DFT-r2SCAN predicts that an O atom (bonded to 1 Ga and 3 Zn; 2.60 Å from the defect) at an O vacancy (charge +2; the missing O was bonded to 1 Ga and 3 Zn; nearest metals Ga at 2.1 Å, Zn at 2.2 Å, Zn at 2.4 Å, Zn at 3.1 Å and Zn at 3.1 Å) in amorphous oxide of Ga and Zn in the atomic ratio 1:2 (remark: such values missed their lab check; a learned potential made the glass) has a C_Q(¹⁷O) of -3.22 MHz and an EFG asymmetry parameter η of 0.29.
r2SCAN with a full core hole predicts that an O atom (neighbours In at 2.07 Å (which has 5 O), In at 2.07 Å (5 O), In at 2.08 Å (6 O)) in a-In–Ga–Zn–O with cation ratio In:Ga:Zn = 3:1:1 (pristine structure from quench run 2, 1 eV line broadening, absolute energy scale set by the measured peak of ZnO) (remark: not checked against measurements; a learned potential made the glass) has an oxygen K-edge photoabsorption cross section at peak 1 of 2 of 1.16 Mb and an O K-edge XANES peak height (absolute cross section, 2nd of 2 peaks) of 0.68 Mb.
r2SCAN+rVV10 gives the reaction OH* + BuNH2 → C4H10N* + H2O (BuNH2 = butylamine) on SiOCH model surface of methylated a-SiO2 (2.8 Si-CH3/nm², 1.4 OH/nm²) (cell footprint 1.45 nm²) (remark: this method missed its lab check on barriers; one patch of a glass that a learned potential made; the slab may have a lower form) an activation barrier from the adsorbed state of 1.54 eV and a transition-state level, with the zero of energy at the separated reactants of 0.49 eV.
PBEsol on HSE06 geometries predicts that the point defect Ga_Hf in ordered Hf0.5Zr0.5O2 (Pc, #7) (polar orthorhombic phase, Hf and Zr in alternate (001) planes, charge +1, spin 1, about C1 symmetry, nucleus: Hf with 7 O at 2.02 to 2.23 Å, 3.76 Å from the atom with the most spin) (remark: a lower, rearranged state exists) has a ∫(ρ↑ − ρ↓) dV over the atom's Voronoi cell of -0.011 electrons.
DFT (LDA) predicts that AlN:B (4.17 cat%), layered hexagonal structure with the layers fixed flat (epitaxially strained to the (0001) plane of the wurtzite phase at +2% biaxial strain, single Al46B2N48 SQS) (remark: not checked against measurements) has a unit-cell edge length a of 3.128 Å and a unit-cell parameter c of 4.317 Å.
DFT-r2SCAN gives interstitial O at the Σ7 (321)[-111] symmetric tilt grain boundary in CsCl-type NiAl (one solute atom per 0.92 nm²) (remark: not checked against measurements) a Δ(2γ_int) per solute atom in the Rice-Wang model, solute at its most stable site on either fracture surface (negative = embrittling) of -1.45 eV, a ΔW_sep per unit area with the solute on its preferred fracture surface, at the most stable site of -0.25 J/m² and a surface segregation energy from an interstitial site in bulk NiAl, solute at its most stable site on either fracture surface (negative if bound) of -3.00 eV.
HISS predicts that a threefold-coordinated Si atom with one dangling bond and three O neighbours, near the interface between SiO2 and Si0.75Ge0.25(001) strained to the Si lattice (3.6 Å into the amorphous SiO2 from interface 2, total charge 0, reaction: Si-H + H′2 → Si-H′ + HH′) (remark: one path at one site in one model; the same calculation in HSE06 missed its lab check) has an initial-state energy relative to the isolated neutral passivated site and gas-phase H2 of 0.33 eV, a transition-state energy relative to the isolated neutral passivated site and gas-phase H2 of 2.85 eV and a FS energy vs. lone neutral passivated center and H2(g) of 0.00 eV.
transition-state theory on optB88-vdW//r2SCAN+rVV10 gives HfCl4 adsorbed on a full inhibitor layer of (dimethylamino)trimethylsilane (bound by SiMe3(NMe2) + H* → SiC3H9* + C2H7N; 2.7 per nm²) on W native oxide, modeled as a-WO3 with 4.1 OH/nm² (cell footprint 1.46 nm²) (remark: not checked against measurements; one patch of a glass that a learned potential made; with estimated vibrations) a base-10 logarithm of the rate constant for desorption of the intact molecule in s⁻¹ at 150 °C of 11.3, a base-10 logarithm of the rate constant for desorption of the intact molecule in s⁻¹ at 250 °C of 12.3 and a base-10 logarithm of the rate constant for desorption of the intact molecule in s⁻¹ at 350 °C of 12.9.
HSE06-D3(BJ)//r2SCAN+rVV10 gives the reaction C(CH3)3* → H* + CH2C(CH3)2(g) (β-hydride elimination; the group's β H atom goes to the Ge atom that bore the alkyl) at the two atoms of one dimer (Ge-C(CH3)3 and Ge-H) on 2×1-reconstructed Si(001) with a single atomic layer of Ge at the surface, otherwise H-saturated (cell cross-section 2.36 nm² parallel to the surface) (remark: not checked against measurements) a reaction energy with products at infinite separation of 1.41 eV.
PBE0-D3(BJ) gives the gas-phase reaction SiF(OMe)3 → SiF(OMe)2 + OMe a d_reactant(Si-O), leaving ligand of 1.613 Å, a total Wiberg-Mayer bond index to the leaving ligand of 0.79, a relaxed force constant of the bond that breaks of 526 N/m, a Bader charge of the leaving ligand in the reactant of -0.81 e and an electronic bond dissociation energy without fragment relaxation of 515 kJ/mol.
r2SCAN-D4//ωB97X-D3(BJ) predicts that the gas-phase ion-pair dissociation e⁻ + CoI(CO)2 → Co(CO)2⁺ + I⁻ + e⁻ (remark: not checked against measurements) has a thermochemical threshold Eth(0 K) of 7.08 eV.
HSE06 on r2SCAN+rVV10 geometries predicts that Al0.75Sc0.25N:Ga (8.33 cat%), layered hexagonal structure with the layers fixed flat (epitaxially strained to the (0001) plane of the wurtzite phase at -2% biaxial strain, single Al32Sc12Ga4N48 SQS) (remark: not checked against measurements) has a total energy difference with respect to the wurtzite-phase film of 460.2 meV per formula unit.